NiCoRuO<sub>4</sub> (#74) / r²SCAN+U / volume: 10.8 Å^3/atom
thorium sesquiselenide (#115) / DFT (r2SCAN) / formation energy from the elements: -1.91 eV/atom; vs experimental value: Th2Se3 (Pnma): formation enthalpy -1.94 eV/atom (298 K, static bomb calorimetry)